Simulation summary

* intermetallic CaAu2Zn2Ga2 (R-3m, rhombohedral): DFT (r2SCAN) density of states within about 0.4 eV of the Fermi level 0.344 states/eV per atom
* Pt4SSe4Te3 (Pm), neutral Pt vacancy (site 4 of 4), 24-atom cell, from the pure elements: MACE-MPA-0 (machine-learned potential) (remark: doubtful: it includes the strain energy of another functional's geometry) formation energy 2.26 eV